The (001) surface of Nb1 Ti1 (P4/nmm, tetragonal) (12.8-Å-thick slab) was studied in DFT (PBEsol), where its density of states within about 0.2 eV of the Fermi energy equals 1.439 states/eV per atom. Within r2SCAN meta-GGA, the (100) surface of Mg4 Sn3 (Immm, orthorhombic) (8.1-Å-thick slab) is found to have a density of states within about 0.2 eV of the Fermi energy of 0.431 states/eV per atom. Within PBEsol+SOC, the (110) surface of L10 FeNi (3.5-Å-thick slab) is found to have a density of states within about 0.2 eV of the Fermi energy of 0.998 states/eV per atom, a largest local spin magnetic moment μ_spin of 2.833 μ_B and a largest absolute orbital contribution to an atom's magnetic moment of 0.069 μ_B. Within DFT (PBEsol), the (10-10) surface of Nb2 Ru3 Ti1 (P-3m1, trigonal) (11.4-Å-thick slab) is found to have a density of states within about 0.2 eV of the Fermi energy of 0.829 states/eV per atom. Within rev-vdW-DF2, Ba2SrPd (Immm) is found to have a density of states within about 0.2 eV of the Fermi energy of 0.574 states/eV per atom. Co2 Cu1 Ni1 (R3m, rhombohedral) was studied in HSE06 hybrid DFT, where its density of states within about 0.2 eV of the Fermi energy equals 0.388 states/eV per atom, its DOS spin polarization near EF equals -46.57 % and its largest local spin magnetic moment μ_spin equals 2.089 μ_B. Within DFT (PBEsol), the (001) surface of MnB (Cmcm) (17.6 Å film) is found to have a density of states within about 0.2 eV of the Fermi energy of 0.542 states/eV per atom, a DOS spin polarization near EF of 10.79 % and a largest local spin magnetic moment μ_spin of 2.578 μ_B. Within r2SCAN meta-GGA, the (100) surface of CoSn2 (I4/mcm) (9.4 Å film) is found to have a density of states within about 0.2 eV of the Fermi energy of 0.672 states/eV per atom. The (10-11) surface of Cu2 Sb3 (R-3c, rhombohedral) (5.6-Å-thick slab) was studied in DFT (PBEsol) (remark: doubtful), where its density of states within about 0.2 eV of the Fermi energy equals 0.307 states/eV per atom. Within rev-vdW-DF2, the (100) surface of Ga2 N1 Ta4 (Pbam, orthorhombic) (10.8-Å-thick slab) is found to have a density of states within about 0.2 eV of the Fermi energy of 0.631 states/eV per atom. Within HSE06 hybrid DFT, the (110) surface of ordered CoIn0.2Al0.8 (P4/mmm, tetragonal) (4.0-Å-thick slab) is found to have a density of states within about 0.2 eV of the Fermi energy of 0.258 states/eV per atom, a DOS spin polarization near EF of -16.28 % and a largest local spin magnetic moment μ_spin of 1.776 μ_B. Within DFT (PBEsol), the (001) surface of Nb3WMo8 (Immm) (14.2 Å film) is found to have a density of states within about 0.2 eV of the Fermi energy of 0.757 states/eV per atom.